Calculated properties

Within HSE06, Sn(Sb) in cubic ordered AlSb0.75As0.25 in P-43m (an ordered alloy) (remark: not checked against measurements) is found to have a q_min (lowest stable charge state) of -1 e.
An O atom (bonded to 3 Ga; 3.97 Å from the defect) at an O vacancy holding one H (charge +1; as H on metal; the missing O was bonded to 3 Ga; nearest metals Ga at 1.7 Å, Ga at 1.9 Å, Ga at 2.3 Å, Ga at 3.0 Å and Ga at 3.7 Å) in amorphous Ga2O3 was studied in HSE06 on r2SCAN geometries (remark: such values missed their lab check; a learned potential made the glass), where its ¹⁷O NMR quadrupolar coupling parameter C_Q equals 5.63 MHz.
Within r2SCAN, In migration by the vacancy mechanism in TiSi in Pnma (on Si's site, paired with a vacancy of Si, axes b < c < a) is found to have a net Bader charge of the In atom in the transition state of -0.76 e, a m_In at the TS of 0 Bohr magnetons, a V_rel (saddle point) of 15.8 Å3, a nearest indium-silicon distance at the transition state of 2.52 Å and a nearest indium-titanium distance at the transition state of 2.63 Å.
The recoil ejection of H from the surface of H-covered Si0.5Ge0.5(100)(2×1) (two H per dimer, one on each atom) (kick along the outward normal to the H atom, which has 1 H-Si bond to the surface and lies 0.08 Å below the highest atom, 1.22 nm² cell at 0 K) was studied in HSE06 on r2SCAN geometries (remark: not checked against measurements), where its unrelaxed removal energy of neutral H (all atoms fixed) equals 3.50 eV.
Within HSE06-D3(BJ)//r2SCAN+rVV10, the reaction Ga(C2H5)2* + F* + Zn(C2H5)2(g) → Ga(C2H5)3* + ZnF(C2H5)(g) at a top Ga atom (originally bonded to 5 F) on GaF3(01-12) at its fivefold site (2.01 nm² cell) (remark: not checked against measurements; a state may be metastable) is found to have a reaction energy of ligand uptake of 0.41 eV.
The band of the bend of NH bonded to two Hf and Mo (the higher in wavenumber of 2 such; one mode per cell) at the reacting site after the step N-H* + MoO2Cl2 → N-MoO2Cl* + HCl on aminated m-HfO2(001) carrying 3.8 μ2-NH2 and 3.8 μ2-OH per nm² (1.1 nm² cell) was studied in rev-vdW-DF2 (remark: not checked against measurements; the product may have lower forms), where its out-of-plane IR intensity per cell equals 0.7 km/mol.
Sn substituting for Nb in amorphous NbN (mean over sites) was studied in r2SCAN (remark: not checked against measurements; a learned potential made the glass; sites were chosen for an easy hop of the host's atom), where its vacancy-mediated migration barrier into an adjacent Nb vacancy equals 0.80 eV.
Co(Hf) in ordered Hf0.5Zr0.5O2 in Pc (polar orthorhombic phase, Hf and Zr in alternate (001) planes, charge -2, spin 3/2, about C1 symmetry, nucleus: O with 1 Hf at 2.09 Å, 2 Zr at 2.11 to 2.19 Å and 1 Co at 2.26 Å, 2.26 Å from the atom with the most spin) was studied in PBEsol on HSE06 geometries, where its Fermi contact hyperfine coupling a_iso of ¹⁷O equals -10.2 MHz, its A_dip(¹⁷O) (A∥ = A_iso + 2A_dip) equals -3.04 MHz and its Voronoi spin population of the atom equals 0.045 electrons.
a single interstitial Ir atom in a-ZrO2 (charge -1, mean over cells' lowest sites) was studied in r2SCAN (remark: a learned potential made the glass), where its atoms-in-molecules (AIM) charge on Ir equals -0.34 e and its net spin moment equals 0.0 Bohr magnetons.
Within RPBE, bcc Mo Σ9 (114)[1-10] symmetric tilt grain boundary, P diffusion (remark: the same calculation in r2SCAN missed its lab check) is found to have a P interstitial/interstitialcy migration energy, [1-10] direction of 1.28 eV and a P interstitial/interstitialcy migration energy, [22-1] direction of 3.00 eV.
one P atom on free-standing monolayer h-BN with a four-atom hole (one N and its three neighbours) whose 6 rim atoms are replaced by O (where it lands) was studied in HSE06-D3(BJ) on r2SCAN+rVV10 geometries, where its total magnetic moment equals 3 Bohr magnetons and its calculated occupied–unoccupied gap at the Brillouin-zone centre (68-atom periodic sheet) equals 3.81 eV.
The reaction Sc(PMe3)* + 3 F* → Sc vacancy + ScF3(PMe3)(g) at a top Sc atom (originally bonded to 6 F) on hexacoordinate site on the (100) face of ScF3 (1.62 nm² cell) was studied in HSE06-D3(BJ)//r2SCAN+rVV10 (remark: not checked against measurements; a state may be metastable; includes a rearrangement of the surface; the vacancy's form may be peculiar to r2SCAN+rVV10), where its desorption energy of the volatile etch product equals 5.00 eV.
near-interfacial V_O defect with one H atom added, a-HfO2 on a-Al2O3 (0.9 Å into the amorphous HfO2 from interface 1) was studied in HSE06 (remark: one site in one model; not checked against measurements), where its E_b(H) at constant q = 0 (vs. free H atom, E_b > 0 means bound) equals 2.17 eV.
gaseous MnCp(CO)(CNMe) (name: carbonyl(cyclopentadienyl)(methyl isocyanide)manganese) was studied in ωB97X-D3(BJ) (remark: a ground state's spin is unsure), where its shortest Mn–C bond length (central atom to ligand) equals 1.795 Å, its largest Mn–C separation between centre and ligand equals 2.202 Å, its C–Mn–C angle equals 99 °, its smallest angle at Mn between C and a Cp ring centroid equals 127 ° and its greatest angle between the Mn–C and Mn–Cp vectors equals 133 °.
the decomposition of chemisorbed or physisorbed CH3CH(CH3)OH to surface-bound CH3CH(CH3)O and H on Si/Ti-terminated Ti5Si3(0001) was studied in harmonic transition-state theory on RPBE//rev-vdW-DF2 (remark: the program warned about an electronic state; the saddle is mainly another motion than the bond's breaking), where its log10 of the forward rate constant in s⁻¹ at 200 °C equals 7.8, its log10 of the forward rate constant in s⁻¹ at 300 °C equals 8.5, its log10 of the forward rate constant in s⁻¹ at 400 °C equals 8.9, its 300 °C reverse rate constant per site at unit coverages, log10(k/s⁻¹) equals -12.0 and its log10 of the reactive uptake coefficient per gas-surface collision at T = 300 °C equals -4.3.
Dissolved Na in W2C in P-31m (rich limits set by the pure elements or spontaneous vacancies, ignoring other compounds) was studied in PBEsol on r2SCAN geometries (remark: the same calculation in r2SCAN missed its lab check), where its W-rich equilibrium activation enthalpy of diffusion via V_W, with its most stable site as the zero of energy equals 5.14 eV and its equilibrium activation energy for diffusion by the W vacancy mechanism, relative to its most stable site (C-rich limit) equals 5.04 eV.
Within r2SCAN, a Ga atom (bonded to 5 O; to 4 O without the defect; 3.31 Å from the defect) at an O vacancy (charge +2; the missing O was bonded to 2 In and 2 Zn; nearest metals Zn at 2.2 Å, In at 2.2 Å, Zn at 2.6 Å, In at 2.6 Å and Ga at 3.3 Å) in amorphous In-Ga-Zn oxide (In:Ga:Zn = 5:1:6) (remark: such values missed their lab check; a learned potential made the glass) is found to have a NQCC C_Q for Ga-71 of -12.9 MHz and an asymmetry η_Q of the quadrupole coupling tensor of 0.13.
An O atom (bonded to 4 In; 2.95 Å from the defect) at an O vacancy (charge +2; the missing O was bonded to 4 In; nearest metals In at 2.1 Å, In at 2.2 Å, In at 2.4 Å, In at 2.6 Å and In at 3.5 Å) in amorphous ternary oxide containing indium and gallium in a mole ratio of 3 to 1 was studied in r2SCAN (remark: such values missed their lab check; a learned potential made the glass; the structure isn't a minimum in HSE06), where its ¹⁷O NMR quadrupolar coupling parameter C_Q equals 1.43 MHz and its asymmetry η_Q of the quadrupole coupling tensor equals 0.67.
Within PBEsol on HSE06 geometries, Re on Al's site in wurtzite AlN in P63mc (charge +2, spin 1, about C3v symmetry, nucleus: Al with 4 N at 1.87 to 1.96 Å, 3.22 Å from the atom with the most spin, mean of 3 alike) is found to have a quadrupole coupling constant C_Q(²⁷Al) of 6.32 MHz and a Voronoi spin population of the atom of 0.015 electrons.
Within RPBE//rev-vdW-DF2, the elementary step CH3OH* → CH3* + OH* over Ir(111) in the presence of 2.9 preadsorbed CH2CHCH2 species per nm² (1.03 nm² cell) (remark: not checked against measurements) is found to have a reaction energy E_rxn, non-interacting separate adsorbates of 0.49 eV.
Within DD-RSH-CAM, Ru(Si) in orthorhombic Si2CN4 in Aea2 (remark: a charge may not be stable; a further charge may be stable; the carriers may be the host's own) is found to have a most positive stable charge of 2 e and a q_min (lowest stable charge state) of -4 e.
An O atom (neighbours Zn at 1.97 Å (which has 5 O), Ga at 1.97 Å (4 O), In at 2.19 Å (3 O), In at 2.22 Å (6 O); 3.6 Å from the defect) at an O vacancy (charge 0; the missing O was bonded to 3 In; nearest metals In at 1.5 Å, In at 2.3 Å, In at 2.8 Å, In at 3.8 Å and In at 3.9 Å) in amorphous In-Ga-Zn oxide (In:Ga:Zn = 4:1:1) (1 eV broadening, energy scale calibrated to ZnO's measured peak) was studied in r2SCAN with half a core hole (remark: such values missed their lab check; a learned potential made the glass; includes a lasting rearrangement of the glass), where its onset energy of the oxygen K-edge NEXAFS spectrum at the 0.25 Mb level equals 532.01 eV, its intensity-weighted mean energy of the O K-edge absorption (528–548 eV) equals 538.79 eV, its O K-edge XANES peak energy (peak 1 of 3) equals 534.3 eV, its hν at the 2nd of 3 O K-edge absorption maxima equals 538.2 eV and its energy of the 3rd of 3 absorption maxima at the oxygen K edge equals 542.5 eV.
The etch step *Zn + *OH + HF(g) + NH3(g) → *Zn-F + H2O(g) + NH3(g) (HF turning OH into H2O, with NH3 as the proton's relay) on hydroxyl-covered wurtzite ZnO(0001) bearing 5.6 μ-OH per nm² (1.08 nm² cell) was studied in r2SCAN+rVV10 (remark: the polar slab has an unscreened field; the saddle covers only a later part of the step), where its Zn-F distance at the transition state (a bond that the reaction forms) equals 1.94 Å, its N-H distance at the transition state (a bond that the reaction forms) equals 1.04 Å, its O-H distance at the transition state (a bond that the reaction forms) equals 1.24 Å, its scissile F–H bond length in the transition structure equals 1.69 Å, its scissile N–H bond length in the transition structure equals 1.25 Å and its O-Zn distance at the transition state (a bond that the reaction breaks, shortest of 3) equals 2.00 Å.
a shorted FeCAP made of (001)-oriented Pca21 HfO2 and Mo(110) electrodes (8 cation planes thick, bcc Mo strained to fit the film, abrupt single-domain model, polarization counted from cubic fluorite, with 1 O removed for each outermost cation at its top interface, polarized toward the top interface) was studied in HSE06 band edges on the r2SCAN+rVV10 line-up (remark: this method missed its lab check), where its electron barrier Φ_e at the interface with negative bound polarization charge equals 2.13 eV, its electron Schottky barrier height with polarization pointing toward the interface equals 1.05 eV, its E_F − E_V at the interface that the polarisation points away from equals 3.95 eV and its p-type SBH (polarization into the interface) equals 5.04 eV.
Vacancy-mediated gold diffusion in hexagonal NbSi2 in P6222 (on Nb's site, paired with a vacancy of Nb) was studied in r2SCAN, where its net Bader charge of the Au atom in the transition state equals -0.94 e, its m_Au at the TS equals 0 Bohr magnetons, its V_rel (saddle point) equals 6.3 Å3, its nearest gold-silicon distance at the transition state equals 2.47 Å and its nearest gold-niobium distance at the transition state equals 3.05 Å.
Within optB88-vdW//rev-vdW-DF2, CCCC(CF)O adsorbed on the Al/Cu-terminated (101) surface of θ-CuAl2 (remark: the same calculation in rev-vdW-DF2 missed its lab check; the surface itself rearranges) is found to have an E_f (vs. CH4(g), H2O(g), HF(g), H2(g)) of 8.93 eV.
Within HSE06 on r2SCAN geometries, an In atom (bonded to 5 O; 3.13 Å from the defect) at interstitial H (charge +1; as a hydroxyl; nearest metals In at 2.5 Å, In at 2.5 Å, In at 2.6 Å, In at 3.1 Å and Ga at 3.3 Å) in amorphous mixed oxide of indium, gallium and zinc in the atomic proportions 3:2:1 (remark: such values missed their lab check, which had only other elements; a learned potential made the glass) is found to have a ¹¹⁵In C_Q of -134 MHz.
Within r2SCAN+rVV10, the etch step (*Si)SiF3 + HCl(g) → *SiH + SiClF3(g) (HCl breaking the last Si-Si back bond; once the site has reacted with 2 HF) on H/Si(110) at a coverage of one H on every top-layer Si atom (1.25 nm² cell) (remark: its k-points omit Γ, so the gap may be too wide; may include the relief of strain in an etched pit) is found to have a top of the slab's occupied states relative to vacuum at the end of the step, with any evolved gas removed of -5.35 eV and a vacuum-referenced energy of the slab's lowest unoccupied state after reaction and desorption of any volatile product of -3.23 eV.
O2 on a C54 TiSi2(131) surface terminated by both Si and Ti atoms (indexed with a < b < c) was studied in detailed balance with unit sticking on r2SCAN+rVV10//rev-vdW-DF2 (remark: the same calculation in rev-vdW-DF2 missed its lab check on binding energies; some starts fell apart, so it may be short-lived), where its log10 k_des(200 °C) in s⁻¹ equals -16.1, its log10 k_des(300 °C) in s⁻¹ equals -10.4 and its log10 k_des(400 °C) in s⁻¹ equals -6.4.
thermal ALD of Ni on Ni(111) from Ni(dmap)2, then NH3 (doses: 10 Pa for 2 s then 100 Pa for 10 s, with 5 s purges, dmap: 1-dimethylamino-2-propoxide) was studied in a mean-field microkinetic model on optB88-vdW//rev-vdW-DF2 (worse than guessing on published processes) (remark: this model missed its lab check; the model has no sink for the precursor's carbon, so any that stays limits growth; saturation is unsure, as dense layers rebuild the surface; self-limited growth, with solid C favoured; not yet steady), where its net per-cycle Ni growth at 100 °C equals 0.22 atoms/nm².
Within transition-state theory on r2SCAN+rVV10, the reaction N2H4(g) → N2H3* + H* (dissociative adsorption; N2H3 goes to the In atom and H to the N atom) at two bonded surface atoms (bare In and bare N) on bare InN(11-20) (1.40 nm² cell) (remark: this method missed its lab check on barriers; a higher saddle may lie on the way) is found to have a log10(k/s⁻¹) from the adsorbed state at 400 °C of 4.7, a log10(k/s⁻¹) from the adsorbed state at 550 °C of 6.4 and a log10(k/s⁻¹) from the adsorbed state at 700 °C of 7.5.
Within r2SCAN, an O atom (bonded to 1 In and 2 Ga at 1.82 to 2.12 Å) in amorphous ternary oxide containing indium and gallium in a mole ratio of 1 to 2 (defect-free, quenched sample 3) (remark: such values missed their lab check; a learned potential made the glass) is found to have a ¹⁷O NMR quadrupolar coupling parameter C_Q of 4.01 MHz and an asymmetry η_Q of the quadrupole coupling tensor of 0.67.